DFT results

crystal  space group  case  theory  remark  result
tetragonal (P42/nmc) HfO2 with Nd on 6.25% of the cation sites and compensating vacancies on 1.56% of the O sites  -  clamped to the polar phase's (111) plane at 0% biaxial strain, in its own lowest orientation, one quasi-random Hf30Nd2O63 cell  r2SCAN+rVV10  the tetragonal cell is distorted, and is tetragonal only on average  CN_eff(Nd) 7.7; mean bond length at Nd sites 2.407 Å; CN_eff(Hf) 6.6; mean bond length at Hf sites 2.132 Å; CN_eff(O) 3.4; mean bond length at O sites 2.142 Å
a-InGaO (In:Ga = 1:1)  -  O atom (bonded to 1 In and 2 Ga; 3.21 Å from the defect) at an O vacancy (charge +2; the missing O was bonded to 2 In and 1 Ga; nearest metals In at 2.1 Å, In at 2.7 Å, Ga at 3.0 Å, Ga at 3.1 Å and Ga at 3.2 Å)  HSE06 on r2SCAN geometries  such values missed their lab check; a learned potential made the glass; includes a lasting rearrangement of the glass  C_Q(¹⁷O) 5.05 MHz
NO on the rutile SnO2(110) facet, hydroxylated with 4.7 terminal and 4.7 bridging OH per nm²  -  coverage 0.78 × 10¹⁴ cm⁻², molecular state  r2SCAN+rVV10  not checked against measurements; the gap nearly closes, so it's sensitive to the cell and method; depends on the slab's thickness  adsorbate binding energy Eb (more negative = stronger binding) -0.22 eV
otherwise clean Si(001)-(2×1) surface  -  band of the Si-H stretch of SiH bonded to Ge and two Si (one mode per cell) at the reacting site before the step H* + H* → H2(g) (at the two atoms of one dimer (Si-H and Ge-H)), 2.4 nm² surface cell  DFT (PBEsol)  not checked against measurements  IR intensity per cell from the dynamic dipole normal to the surface 12 km/mol
zinc-blende SiGe  -  Ge vacancy, alloy with ordered site occupancy, spin-only moment 1 μ_B at charge state -1, 2 μ_B at charge state -2  DD-r2SCAN  the same atoms are lower as another defect; the spin is unsure; such barriers missed their lab check, and real ones can be far lower  classical electron-capture energy barrier from the crossing of the configuration-coordinate curves, initial charge -1 0.04 eV; electron capture barrier from Marcus theory (initial charge state -1) 0.04 eV; Marcus barrier for hole capture in charge state -2 0.58 eV
single W atom on unsupported graphene with a six-carbon pore, one hexagon in size, whose 6 pore-edge atoms are substituted by N  -  -  rev-vdW-DF2 on r2SCAN+rVV10 geometries  the same calculation in r2SCAN+rVV10 missed its lab check  binding energy at the most stable site, relative to the free atom (positive = bound) 6.03 eV; energy of the most strongly bound site measured from the adatom state on the pristine sheet -5.36 eV
gaseous VCp2  -  name: bis(cyclopentadienyl)vanadium  ωB97X-D3(BJ)  -  zero-point energy 4.627 eV
N (interstitial) at the CSL interface between MoSi2(110) (tetragonal) and TaN(0001) (WC prototype, Ta-terminated)  -  A = 0.71 nm² per solute, coincidence lattice of 4:9 surface meshes, azimuthal rotation 0.1°, TaN strained by 2.8% and 2.5%  DFT (r2SCAN)  not checked against measurements; an idealized interface, with no sites tried inside the TaN; the host has moments that may be an artifact; the conductor would break within itself first  free-surface segregation energy from an interstitial site in bulk MoSi2 (negative if bound), solute on the MoSi2 fracture surface -4.69 eV
Ti2Rh6B  Fm-3m  r2SCAN structure  HSE06 + Boltzmann transport with a constant mean free path  not checked against measurements  transverse orbital magnetoresistance Δρ/ρ at Bλ = 100 T nm (averaged over three axes) 1.1 %; transverse orbital magnetoresistance Δρ/ρ at Bλ = 1000 T nm (averaged over three axes) 39 %; longitudinal Lorentz-force magnetoresistance Δρ/ρ0 (three-axis mean, B × mean free path = 100 T nm) 0.20 %; longitudinal Lorentz-force magnetoresistance Δρ/ρ0 (three-axis mean, B × mean free path = 1000 T nm) 4.0 %
reaction Ru(CH2C(CH)CH2)(CO)3* → Ru(CO)3* + CH2C(CH)CH2* on Ru/Si-terminated CsCl-type RuSi(110)  -  -  rev-vdW-DF2  this method missed its lab check  reaction barrier measured from the adsorbed reactant 0.91 eV
wurtzite GaN with Be on 4.17% of the cation sites and Ti on 4.17% of the cation sites  -  stress-free, one quasi-random Ga44Be2Ti2N48 cell  r2SCAN+rVV10  not checked against measurements  open-circuit LA velocity along c, vL^D 8.14 km/s
bare Mo(110)  -  surface Mo atom (bonded to 10 Mo, and to O and Mo of the adsorbate; level with the adsorbate-free surface's top heavy atom) beside intact adsorbed MoO2Cl2, coverage 0.89 per nm²  RPBE ΔSCF on r2SCAN+rVV10 geometries  its lab check passed, but had no case like this; partly dissociated, with a bond stretched by over 18%; at best metastable, as a reacted form is lower  binding energy of the Mo 3d5/2 photoemission line (zero at the Fermi level, calibrated using one measured line) 227.77 eV; Mo 3d5/2 CLS relative to the substrate component -0.12 eV
Mo(CO)6(ads) → Mo(CO)5(ads) + CO(ads) on hexagonal MoSi2(10-11) (Si termination)  -  -  rev-vdW-DF2  this method missed its lab check  reaction barrier measured from the adsorbed reactant 0.90 eV; ETS relative to the gas-phase reactant 0.50 eV
decomposition of surface-bound SiH2I2 to surface-bound SiH2I and iodine adatom on Cu(111)  -  -  optB88-vdW//rev-vdW-DF2  not checked against measurements; an adsorbate has partly split  reaction energy with each species adsorbed separately -0.04 eV
TiO2(101) (anatase, clean surface)  -  ordered monolayer of the sulfonic acid C18H38O3S (R-SO3H → RSO3* + H*, R = octadecyl, H* on a surface anion), Γ = 5.17 molecules nm⁻², 2/cell  optB88-vdW on rev-vdW-DF2 geometries  not checked against measurements  ΔE_rxn per molecule (vs uncoated surface + gas, negative if favourable) -3.69 eV
the reaction Ru(dmpd)* → Ru(CH3C(CH2)CHC(CH2)CH2)* + H* on Ru(10-15)  -  dmpd: 2,4-dimethylpentadienyl  RPBE//rev-vdW-DF2  -  reaction barrier measured from the adsorbed reactant 0.79 eV